formula & space group & system & theory & remark & result & observed \\
\hline
perovskite TlMnF$_3$ & - & - & PBEsol+U & doubtful & harmonic mean of the directional hole effective masses 3.425 m_e & - \\
HAlO2 & Pa-3 & - & PBEsol & - & harmonic mean of the directional hole effective masses 1.078 m_e & - \\
Ge2 N4 Si1 & P2$_1$/m & - & LDA & - & harmonic mean of the directional hole effective masses 1.310 m_e & - \\
cadmium mercury zinc selenide (CdHg$_2$Zn$_5$Se$_8$) & Pm & - & LDA & doubtful: the gap is so narrow that the bands may be inverted & harmonic mean of the directional hole effective masses 0.094 m_e & - \\
NaCl-type AgCl & - & +0.5% isotropic strain within the (001) plane & PBEsol+D3(BJ) & - & harmonic mean of the directional hole effective masses 0.632 m_e; energy relative to the unstrained structure 0.341 meV atom⁻¹; half-trace of the in-plane stress tensor (compression negative) 0.531 GPa & - \\
Be2C & Fm-3m & -2.25% uniaxial strain along [111], other dimensions held & r2SCAN & - & harmonic mean of the directional hole effective masses 0.296 m_e; energy relative to the unstrained structure 5.550 meV atom⁻¹; uniaxial tensile stress (negative in compression) -12.15 GPa & - \\
rhombohedral BaTiO$_3$ & - & -1.5% uniaxial deformation along [0001] & PW91 & - & harmonic mean of the directional hole effective masses 1.248 m_e & - \\
ordered Sn$_{0.5}$Ge$_{0.5}$O$_2$ & C2/m & - & r2SCAN & doubtful & harmonic mean of the directional hole effective masses 2.987 m_e & - \\
Al4N3F3 & C2 & -2% biaxial strain in the (001) plane & r2SCAN & - & harmonic mean of the directional hole effective masses 1.812 m_e; energy relative to the unstrained structure 9.710 meV atom⁻¹; half-trace of the in-plane stress tensor (compression negative) -8.013 GPa & - \\
bismuth selenide (Bi$_2$Se$_3$) & Pnma & - & r²SCAN+rVV10 & doubtful & harmonic mean of the directional hole effective masses 0.549 m_e & Bi2Se3 (R-3m): hole mass 0.12 m_e \\
indium aluminum sulfide (InAlS$_3$) & R32 & - & PBE & - & harmonic mean of the directional hole effective masses 0.690 m_e & - \\
ordered Sc$_{0.5}$In$_{0.5}$N & C2 & - & PBE & - & harmonic mean of the directional hole effective masses 0.736 m_e; relative energy E$_{rel}$ (reference: C2/m ordering) 1.377 meV atom⁻¹ & - \\
Ge1 N4 Si2 & Imma & +0.8% isotropic strain within the (001) plane & GFN1-xTB (tight binding) & - & harmonic mean of the directional hole effective masses 1.412 m_e; energy relative to the unstrained structure 1.608 meV atom⁻¹; half-trace of the in-plane stress tensor (compression negative) 3.351 GPa & - \\
GaAl2AsSb2 & Pm & - & PW91 & - & harmonic mean of the directional hole effective masses 0.263 m_e & - \\
Cd3HgZn2S6 & Cm & +2.4% uniaxial strain along [100] & PBE & - & harmonic mean of the directional hole effective masses 0.317 m_e; energy relative to the unstrained structure 2.404 meV atom⁻¹; uniaxial tensile stress (negative in compression) 1.414 GPa & - \\
Ga8Te3Se3S2 & Pm & +6.75% shear strain between [100] and [010] & PBE+D3(BJ) & - & harmonic mean of the directional hole effective masses 0.213 m_e; energy relative to the unstrained structure 11.53 meV atom⁻¹; shear stress σ$_s$ 2.111 GPa & - \\
lutetium indium tantalum oxide (LuInTa$_2$O$_8$) & P2 & +1.5% isotropic strain within the (001) plane & PBEsol & doubtful & harmonic mean of the directional hole effective masses 1.625 m_e & - \\
ordered InSe$_{0.5}$S$_{0.5}$ & Pnma & - & r²SCAN+rVV10 & - & harmonic mean of the directional hole effective masses 0.286 m_e & - \\
Ba1 O6 Pb1 Sr1 Zr1 & F$\bar{4}$3m & - & PBEsol & doubtful & harmonic mean of the directional hole effective masses 1.226 m_e & - \\
SnPbSSe & - & sheet, +1.5% biaxial strain in its plane & PBE & - & harmonic mean of the directional hole effective masses 0.231 m_e; energy relative to the unstrained structure 4.497 meV atom⁻¹; mean normal membrane stress (tension positive) 1.020 N/m & - \\
YScInN3 & Imm2 & - & PBEsol & doubtful & harmonic mean of the directional hole effective masses 0.616 m_e & - \\
O4 Si1 Zr1 & Cmmm & pressure: 3 GPa & LDA & - & harmonic mean of the directional hole effective masses 1.637 m_e & - \\
hafnium zirconium titanium sulfide (HfZrTi$_2$S$_8$) & Cmm2 & +2% biaxial (001) strain at constant perpendicular cell length & GFN1-xTB (tight binding) & - & harmonic mean of the directional hole effective masses 0.309 m_e; energy relative to the unstrained structure 8.836 meV atom⁻¹; half-trace of the in-plane stress tensor (compression negative) 3.309 GPa & - \\
Na3 O4 Sb1 & P$\bar{4}$3n & +1% isotropic strain within the (111) plane & r2SCAN & - & harmonic mean of the directional hole effective masses 3.179 m_e & - \\